Calculated properties

Within ωB97M-V//ωB97X-D3(BJ), gaseous Ru(CO)4(NCMe) (name: (acetonitrile)tetracarbonylruthenium) (remark: not checked against measurements) is found to have a vertical IE of 7.44 eV, an adiabatic ionization potential of 6.41 eV, an EA_ad (anion is a loosely bound fragment complex) of 1.31 eV and a vertical electron detachment energy of the weakly bound anionic fragment complex of 3.12 eV.